Computed values

Compound, Symmetry, Theory, Remark, Bulk modulus [GPa]
RbMoF6, "R-3, No. 148", GGA-PBEsol, -, 11
CsMg4As3, "P4/mmm, No. 123", PBEsol+D3(BJ), -, 33
ordered Mg0.75Hg0.25S, "P-43m, No. 215", DFT-LDA, -, 63
MgZrSiO5, "Cc, No. 9", GGA-PBEsol, -, 111
VPt2Se4Te2, C2/m, r2SCAN+rVV10, -, 47
Zr8CuAgGa2, "P422, No. 89", GGA-PBEsol, -, 116
TaMoSi2P2, "P4mm, No. 99", GGA-PBEsol, -, 196
ordered Cd0.25Zn0.75Se0.25S0.5Te0.25, "Cm, No. 8", GGA-PBEsol, -, 59
RbBeSb, "P-6m2, No. 187", HSE, -, 32
Cu2GaScTe4, "I-4, No. 82", MACE-MPA-0 (machine-learned potential), -, 45
ScNi, "R-3m, No. 166", PET-OMAD-S (machine-learned potential), -, 111
Ba3AsCl3, Pm-3m, GGA-PBEsol, -, 31
CuAlBr4, "I-4, No. 82", PET-OMAD-S+D3(BJ) (machine-learned potential), -, 18
HfTiMoCu, F-43m, GGA-PBEsol, -, 163
CeTaSbO, "P4/nmm, No. 129", GGA-PBEsol, -, 106
ordered MgSbS2Br0.5Cl0.5, "Cm, No. 8", PET-OMAD-S (machine-learned potential), -, 37
Bi2SO6, C2/c, GGA-PBEsol, -, 107
Al6P4AsSb, "P3m1, No. 156", PET-OMAD-S (machine-learned potential), -, 73
Cs2AgAuTe2, P-6m2, GGA-PBEsol, -, 29
Ti3GaAl2, "Cmmm, No. 65", HSE, -, 124
LaPd2Al, R-3m, PET-OMat-S (machine-learned potential), -, 81
ordered Mg0.25Zn0.75Se0.5S0.25Te0.25, "Cm, No. 8", PET-MAD-S 1.6 (machine-learned potential), -, 55
RbVTe3, "C222_1, No. 20", GGA-PBEsol, -, 22
Rh2PdSn, I4/mmm, PET-MAD-S 1.6 (machine-learned potential), -, 174
CoGe4, "Ccce, No. 68", MACE-MPA-0 (machine-learned potential), doubtful, 99
HfZrLi2, P4mm, GGA-PBEsol, -, 33
BiSeI, "C2/m, No. 12", PET-OMAD-S+D3(BJ) (machine-learned potential), -, 32
Ba2LuWO6, "C2/m, No. 12", GGA-PBEsol, -, 160
BaMgAlSn2, I-4m2, SevenNet-0 (machine-learned potential), -, 30
AgNi4Zn5, P4/mmm, GGA-PBEsol, -, 155
TiNb2B4, Immm, GGA-PBEsol, -, 274
Sr2AlNbO6, "P4/mmm, No. 123", GGA-PBEsol, -, 177